compound, symmetry, functional, volume [A^3/atom]
tetragonal Al4Sr, "I4/mmm, tetragonal", DFT-r2SCAN, 22